Calculated properties

Eu2SmLiO4 (Pnma) | r²SCAN | mean atomic volume: 14.2 A^3/atom
GdCr2Si2 (I4/mmm) | r²SCAN | mean atomic volume: 17.2 A^3/atom
Cr2AlAg2S6 (C2/m) | r²SCAN | mean atomic volume: 20.3 A^3/atom
Sc2ZrNi9 (R-3m) | r²SCAN | mean atomic volume: 12.9 A^3/atom
PuRhSr2O6 (P2_1/c) | r2SCAN+U | mean atomic volume: 13.6 A^3/atom
AlCr5V6 (Immm) | r²SCAN | mean atomic volume: 12.9 A^3/atom
UCoSr2O6 (P2_1/c) | r2SCAN+U | mean atomic volume: 13.8 A^3/atom
PtFe2Ba4O10 (Cmce) | r2SCAN+U | mean atomic volume: 14.7 A^3/atom